Formula	Symmetry	System	Theory	Remark	Energy gain on moving from the preferred terrace site to the preferred step site (positive if more stable at the step) [eV]	Shift in step-edge energy per unit length for terrace-to-step transfer of silicon [meV/Å]	log₁₀(θ_step/θ_terrace) for the most favorable step and terrace sites in the dilute Boltzmann limit at 25 °C	log₁₀(θ_step/θ_terrace) for the most favorable step and terrace sites in the dilute Boltzmann limit at 200 °C	log₁₀(θ_step/θ_terrace) for the most favorable step and terrace sites in the dilute Boltzmann limit at 400 °C
Cu	Fm-3m	solute Si on the (111) surface, unreconstructed, with the A step (close-packed, with a square microfacet), on the vicinal (557) surface with terraces 12.4 Å wide, one Si per 7.6 Å of step	r²SCAN+rVV10 on rescaled PBEsol geometries	not checked against measurements; sensitive to the k-mesh; the binding is too near zero to tell its sign	0.02	-3	0.3	0.2	0.1